Computed values

transition-state theory on rev-vdW-DF2//r2SCAN+rVV10 run on amorphous HfO₂ surface bearing 6.7 OH groups per nm², reaction C6H9* + H2O → BuCCH + OH* at a full inhibitor layer of 1-hexyne (bound by BuCCH + OH* → C6H9* + H2O; 5.0 per nm²), 1.19 nm² surface unit cell, gas-phase pressure of 10 Pa (remark: r2SCAN+rVV10 missed its lab check on layers' densities and losses; one patch of a glass that a learned potential made; other bonds change too; the loss may only thin the layer; the reference surface relaxed to a lower form) finished: log10 of the net turnover frequency in s⁻¹ at 150 °C, neglecting competing reactions = 3.8, log10 of the net turnover frequency in s⁻¹ at 250 °C, neglecting competing reactions = 3.3, log10 of the net turnover frequency in s⁻¹ at 350 °C, neglecting competing reactions = 2.9, log10 of the net turnover frequency in s⁻¹ at 450 °C, neglecting competing reactions = 2.7